First-principles data

## gaseous In(AsH3)⁺, singlet, cation of: (arsine)indium
ωB97X-D3(BJ) results
In-As distance: 3.002 Å

## second transition state of In-As bond breaking during aqueous etching of InAs with HF (modeled by the In(OH)2(H2O)-AsH2 cluster), 3 further explicit waters, etchant at 1 mol/L, a path on which the metal first binds the new group; at this point: 3 H transfers
B3LYP-D4/C-PCM results
In-As distance (bond to the leaving group): 2.607 Å
magnitude of the imaginary frequency: 1096 cm-1

## 2nd intermediate of In-As scission in InAs wet etching (etchant HCl, water solvent, cluster model InCl2(H2O)-AsH2), 3 further explicit waters, etchant at 1 mol/L, its parts already together, a path on which the metal first binds the new group; at this point: with the bond whole and a new group other than water on the metal
B3LYP-D4/C-PCM results
In-As distance (bond to the leaving group): 2.777 Å

## the third intermediate in the aqueous cleavage of the In-As bond of In(OH)2(H2O)-AsH2 (a cluster model of InAs) by HF2⁻, 3 further explicit waters, etchant at 1 mol/L, a path on which the metal first binds the new group; at this point: with the bond whole and a new group other than water on the metal
B3LYP-D4/C-PCM results
In-As distance (bond to the leaving group): 2.681 Å

## 2nd intermediate of In-As scission in InAs wet etching (etchant HF, water solvent, cluster model InCl2(H2O)-AsH2), 3 further explicit waters, etchant at 1 mol/L, a path on which the metal first binds the new group; at this point: with the bond whole and a new group other than water on the metal
B3LYP-D4/C-PCM results
In-As distance (bond to the leaving group): 2.736 Å
In-F distance (new bond): 2.103 Å
angle between the new bond and the bond to the leaving group: 164 degrees

## intermediate in the aqueous oxidation of the In-As bond of In(OH)2(H2O)-AsH2 (a cluster model of InAs) by Cl2, 3 further explicit waters, etchant at 1 mol/L, multistep oxidation; at this point: with the bond whole and a new group other than water on the metal after the oxidant has split
B3LYP-D4/C-PCM results
In-As distance (bond to the leaving group): 3.119 Å
In-Cl distance (new bond): 2.416 Å
angle between the new bond and the bond to the leaving group: 92 degrees